Ti2Cr4C3As3 (C2/c, monoclinic) by r2SCAN meta-GGA → mean atoms-in-molecules (AIM) charge on Ti 1.63 e, mean atoms-in-molecules (AIM) charge on Cr 1.15 e, mean atoms-in-molecules (AIM) charge on C -1.70 e, mean atoms-in-molecules (AIM) charge on As -0.93 e
CaNb2O6 (calcium metaniobate) (P-31m, trigonal) by r2SCAN meta-GGA → conduction-band effective mass 6.30 mₑ
Sc13Zr3 (Amm2) by r2SCAN meta-GGA → theoretical band gap 0.00 eV
RbGeVTe3 (P2_1/m, monoclinic) by r2SCAN+rVV10 → net magnetization 0.33 μB per atom
LaNiZnAl (R3m, rhombohedral) by r2SCAN meta-GGA (remark: metallic, and in good metals electrons carry most of the heat) → electronic thermal conductivity LσT at 300 K (Wiedemann–Franz) 11 W/m-K, bulk-to-shear modulus ratio 2.79, speed of sound (longitudinal) 4.34 km s⁻¹, shear sound velocity 2.13 km s⁻¹, average sound velocity 2.40 km s⁻¹, Debye characteristic temperature 263 K, minimum lattice thermal conductivity 0.65 W/m-K
Sc3Ni2Ru (P4/mmm) by r2SCAN meta-GGA → spectral reflectance R(λ) at 450 nm 39 %, spectral reflectance R(λ) at 550 nm 36 %, spectral reflectance R(λ) at 633 nm 47 %, spectral reflectance R(λ) at 650 nm 49 %
La2MgZnSe5 (Cmc2_1, orthorhombic) by r2SCAN shifted to the HSE06 gap → a-axis refractive index at 589 nm 3.03, refractive index along the b axis at 589 nm 2.99, n_c(589 nm) 3.04
Sc3Cu2Ga7 (R-3m, rhombohedral) by r2SCAN meta-GGA → copper electric field gradient (V_zz) 0.04 ×10²¹ V/m², EFG asymmetry parameter η at the Cu site 0.00, Cu NQCC (absolute value) 0.230 MHz, highest pure quadrupole resonance frequency of copper 0.115 MHz
Cr3PtB3 (Cmcm) by r2SCAN meta-GGA → relative change in magnetic moment per unit volumetric strain, (dM/M)/(dV/V) 2.08, hydrostatic bulk modulus 175 GPa
Na2AsTe2 (P2_12_12_1, orthorhombic) by r2SCAN+rVV10 → formation enthalpy -0.68 eV/atom
V4Rh5In (P4/mmm, tetragonal) by r2SCAN meta-GGA → shear modulus G 95.3 GPa, E 249 GPa, Poisson's ratio σ 0.31, D_calc 9.73 g/cm3, hydrostatic bulk modulus 214 GPa, universal elastic anisotropy index 0.66
CrRhAsO6 (P-31c, trigonal) by r2SCAN+U → mean atoms-in-molecules (AIM) charge on Cr 1.96 e, mean atoms-in-molecules (AIM) charge on Rh 1.64 e, mean atoms-in-molecules (AIM) charge on As 2.86 e, mean atoms-in-molecules (AIM) charge on O -1.08 e